DFT results

F on O's site next to N on O's site in monoclinic HfO2 [P21/c] was studied in HSE06 (remark: F_O–N_O(+6) may not be converged; the host may rearrange around N_O(+6); N_O(+6) may not be converged), where its E_bind (Fermi level at the host's own trapped hole's level, positive if bound) equals -1.04 eV.